Within r²SCAN on r²SCAN+rVV10 geometries, a free-standing (011) film of 6 cation layers cut from polar orthorhombic (Pca21) HfO2 (polar axis c, 1×2 cell, with 1 × (O²⁻ added on the positive face and O²⁻ taken off on the negative face) per 74 Å² cell) (remark: not checked against measurements) is found to have a γ_surf (mean of both faces) of 1.7 J/m², an energy difference E − Em (m: bulk monoclinic P21/c phase) of 729.3 meV per cation, a parent-crystal ΔE vs. bulk monoclinic (P21/c) of 61.7 meV per cation, a per-pair energy of adding charges to the surfaces of the bare film (negative means energetically favourable) of -2.166 eV and an E_vac(P+ face) − E_vac(P− face) of -0.66 eV.
a polar o-phase (Pca21) ZrO2 (100) film with 4 layers of metal ions and vacuum on both sides (polar axis c, with 2 × (O replaced by 2 F) on each face per 26 Å² cell) was studied in PBEsol on r²SCAN+rVV10 geometries (remark: not checked against measurements), where its γ_surf (mean of both faces, relative to the crystal and free HF and H2O at 0 K) equals -1.0 J/m², its relative energy (references: monoclinic P21/c bulk, free HF and free H2O, 0 K) equals -362.9 meV per cation, its parent-crystal ΔE vs. bulk monoclinic (P21/c) equals 52.3 meV per cation, its substitution energy per O replaced with 2 F, relative to the clean slab, with HF as reactant and H2O as by-product (negative if exothermic) equals -2.258 eV and its magnitude of the vacuum-level offset between the two faces equals 0.00 eV.
Within r²SCAN on r²SCAN+rVV10 geometries, a polar o-phase (Pca21) Hf0.5Zr0.5O2 (001) film with 2 layers of metal ions and vacuum on both sides (polar axis c, Hf and Zr in alternate planes, with 2 H2O taken up on each face and 1 × (H⁺ taken off on the positive face and H⁺ added on the negative face) per 26 Å² cell) (remark: not checked against measurements) is found to have a γ_surf (mean of both faces, relative to the crystal and free H2O at 0 K) of -0.2 J/m², an E_form from bulk monoclinic P21/c and free molecular H2O at 0 K of -122.5 meV per cation and a parent-crystal ΔE vs. bulk monoclinic (P21/c) of 55.3 meV per cation.